Within hybrid DFT (HSE06), TeSe₂ (R-3m) is found to have a calculated electronic band gap of 0.41 eV.
MnSO4 (Cmcm) was studied in hybrid DFT (HSE06), where its calculated electronic band gap equals 5.97 eV.
Within GW (G₀W₀@r2SCAN), CdZnTe₂ (Cm) is found to have a calculated electronic band gap of 2.09 eV.
CoTa₂S₅ (Cmcm) was studied in r2SCAN+rVV10, where its calculated electronic band gap equals 0.00 eV.
Within hybrid DFT (HSE06), LiPH₂Se₂ (C2/m) is found to have a calculated electronic band gap of 2.46 eV.
HfAg₂ (I4/mmm) was studied in DFT (r2SCAN), where its calculated electronic band gap equals 0.00 eV.
Within hybrid DFT (HSE06), Na₂Lu(CO₃)(PO₄) (P2₁/m) is found to have a calculated electronic band gap of 6.36 eV.
SrLaSn₂ (Pmc2₁) was studied in DFT (r2SCAN), where its calculated electronic band gap equals 0.00 eV.